| Compound | Space group | Case | Method | Remark | Result |
|---|---|---|---|---|---|
| cubic ZnS | - | interstitial Mg atom (Mg_i) | DFT-HSE06 | this charge state isn't settled | shortest Mg–S bond length, q = +2 2.35 Å |
| the reaction (MeCp)* + O* → cyclo[C(CH2)CHCHCHCH]* + OH* on Ir(100) | - | - | optB88-vdW//rev-vdW-DF2 | the same calculation in rev-vdW-DF2 missed its lab check; the barrier may be too low, as DFT didn't follow the whole path | activation energy relative to the separately adsorbed reactants 0.68 eV |
| Si(001)-(2×1), bare except at the reaction site | - | reaction SiHCl* → Si* + HCl(g) (elimination from an adsorbed fragment; the group's Cl leaves with one of its own H atoms) bridging the two atoms of one dimer (Si and Si), surface cell area 2.36 nm² | rev-vdW-DF2//r2SCAN+rVV10 | not checked against measurements; a structure isn't fully relaxed; the path was followed in a higher electronic state; the products lie above the transition state; the saddle covers only part of the step | kinetic barrier, largest minimum-to-TS energy rise 0.68 eV |
| sinoite (Si2N2O) | - | substitutional Cr impurity at the Si site (Cr_Si), total magnetic moment 3 μB for q = -3 and 4 μB for q = -4 | HISS | one charge is never the lowest (negative U); the same atoms are lower as another defect; the spin is unsure; an unsure charge correction; such barriers missed their lab check, and real ones can be far lower | classical electron-capture energy barrier from the crossing of the configuration-coordinate curves, initial charge -3 0.00 eV; Marcus electron-capture barrier, q = -3 0.00 eV |
| aqueous cleavage of the Si-O bond of Si(OH)3-OPO(OH)2 (a cluster model of phosphosilicate glass) by OH⁻ with N(CH3)4⁺ | - | associative reaction path, 1 M etchant as a preformed complex, 3 added explicit waters | PBE0-D3(BJ)/SMD//B3LYP-D4 | this method missed its lab check | Gibbs energy of activation at 25 °C taken as the largest increase from the reactants or any preceding minimum 55.8 kJ/mol; log₁₀(k_TST/s⁻¹) per bond (25 °C, [preassociated etchant] = 1 M) 3.0 |
| aminated m-HfO2(001) surface, with 3.8 nm⁻² bridging NH2 and 3.8 nm⁻² bridging OH | - | recoil ejection of H from the surface, T = 0 K, cell area A = 1.06 nm², outward recoil ⊥ surface, outermost H bound to 1 surface N | DFT-r2SCAN | not checked against measurements | frozen-geometry removal energy E_rem of neutral H 5.09 eV |
| one He atom on free-standing graphene with a 16-atom hole (four rings, fused as in pyrene) whose 10 rim atoms are replaced by O | - | physisorbed configuration | r2SCAN+rVV10 | - | distance d from the membrane midplane 0.24 Å; in-plane radial distance r from the defect center 0.58 Å; QTAIM charge of He 0.00 e; minimum He(guest)–O(sheet) distance 3.72 Å; displacement of the most displaced sheet atom 0.00 Å; M_tot (spin) 0.00 μB |
| a free-standing (100) film of 8 cation layers cut from tetragonal (P42/nmc) Hf0.5Zr0.5O2 | - | indexed on a 3.6 × 3.6 × 5.2 Å cell, Hf and Zr in alternate planes, with 1 × (O replaced by NH) on each face per 37 Å² cell | r2SCAN+rVV10 | not checked against measurements; the bare film is only metastable; it may have no barrier to the lower form; sensitive to the arrangement of H; only metastable | ΔIP vs. bare film (bulk VBM reference, mean of both surfaces) -0.64 eV |
| Zr diffusion along the coincidence interface of Cu(111) with C-terminated 3C-SiC(-1-1-1) | - | commensurate 13:9 interface supercell, rotated 13.9°, SiC strained -1.4%/-1.4% | DFT-PBEsol | the same calculation in r2SCAN missed its lab check; an idealized interface | migration energy of the Zr–vacancy pair on Cu sites along [-101] 1.60 eV; migration energy of the Zr–vacancy pair on Cu sites along [1-21] 1.60 eV |
| zinc blende GaN with Li on 2.08% of the cation sites and Hf on 4.17% of the cation sites | - | stress-free, one quasi-random Ga45Hf2LiN48 cell | HSE06 on r2SCAN+rVV10 geometries | not checked against measurements | valence-band-edge shift from the wurtzite phase, referenced to the anions -0.04 eV; shift of the conduction band minimum from its wurtzite-phase value, referenced to the anions -0.20 eV |
| SiH2Cl2 adsorbate on Si-terminated CoSi2(111) bearing 5.4 Co atoms nm⁻² | - | 1.12 nm² surface supercell | rev-vdW-DF2 | this method missed its lab check on clean surfaces; an adsorbed state may be short-lived; it may split as it lands; it binds differently on the clean surface | E_ads − E_ads(clean surface), positive if weaker -2.05 eV |
| Al2SiO5/GaN(0001) interface | - | Ga atom (bonded to 3 N at 1.90 to 1.94 Å and 1 S at 2.25 Å; bonded to the added S; 1.6 Å into the GaN from the interface at the N face (000-1) of GaN) at an N dangling bond (backed by three Ga) with S in place of the N (charge 0; 0.6 Å into the GaN from the interface at the N face (000-1) of GaN) in a stack | PBEsol ΔSCF on HSE06 geometries | atoms' shifts narrowly missed their lab check; one small model of the interface | Ga 2p XPS chemical shift relative to the average binding energy inside defect-free GaN -0.08 eV; initial-state contribution to the Ga 2p core-level shift relative to the mean line position inside defect-free GaN 0.00 eV; screening part of ΔBE(Ga 2p) vs. avg. BE inside defect-free GaN -0.08 eV |
| amorphous In-Zn mixed oxide with a molar In-to-Zn ratio of 1:2 | - | Zn atom (bonded to 5 O; 3.28 Å from the defect) at an O vacancy holding one H (charge +1; as H on metal; the missing O was bonded to 4 Zn; nearest metals Zn at 1.9 Å, Zn at 1.9 Å, Zn at 2.4 Å, Zn at 3.1 Å and Zn at 3.2 Å) | LAK on r2SCAN geometries | such values missed their lab check; a learned potential made the glass | QCC C_Q for Zn-67 14.0 MHz |
| initially unpassivated rhodium (100) surface with sulfur adsorbed to an areal density of 10.5 atoms/nm² | - | surface unit cell of 1.15 nm² | r2SCAN+rVV10 | a rebuilt layer, which a real surface needn't reach; its electronic state is in doubt; r2SCAN+rVV10's magnetism here may be an artefact | no. of broken back bonds (whole cell) 12 |
| monoclinic ZrO2 | P21/c | C on O's site, on the O site with 3 Zr neighbours at a mean 2.09 Å, net spin 2 μB at charge +2 and 1 μB at charge +1, in a metastable form at charge +1 | DFT-HSE06 | one charge is never the lowest (negative U); the spin is unsure; the host also self-traps holes; such values missed their lab check | emission FWHM at 0 K for hole capture in charge state +1 0.55 eV |
| gallium nitride GaN | P6_3mc | Ga-site Ca at a c-type TSD, Burgers vector b = [0001], ξ ∥ [0001], most stable core structure found, defect spacing of 10.4 Å along the dislocation line | dielectric-dependent r2SCAN hybrid on r2SCAN geometries | the same calculation in r2SCAN missed its lab check in Si | Eb to the dislocation (Eb > 0 attractive), EF at midgap, q_core = 0, q_bulk = -1 1.99 eV |